Computed values

compound & case & method & remark & result \\
\hline
uncovered (111) face of copper & C atom (in CH3Al; bonded to 3 H and Al) of the adsorbed product of the step AlMe2* → AlMe* + Me* (earlier: AlMe3 monomer dissociates at its bond to Me), coverage 1.14 per nm² & RPBE ΔSCF on r²SCAN+rVV10 geometries & not checked against measurements; the product may have lower forms; the hole is probably overscreened in this small cell & ΔBE(C 1s) vs. C bonded to 3 H and Al in AlMe3(g) (adsorbate-free surface work function added) -0.90 eV \\
In$_{2}$O$_{3}$(111) (bixbyite, clean surface) & surface In atom (bonded to 4 O, and to O of the adsorbate; 0.9 Å below the adsorbate-free surface's top heavy atom) beside adsorbed atomic O, coverage 0.56 per nm² & r²SCAN ΔSCF on r²SCAN+rVV10 geometries & a bond of the surface opens & In 3d5/2 binding energy shift relative to the substrate peak -0.28 eV; initial-state contribution to the In 3d5/2 core-level shift relative to the substrate peak -0.40 eV; final-state (screening) contribution to the In 3d5/2 binding energy shift from the substrate line 0.12 eV \\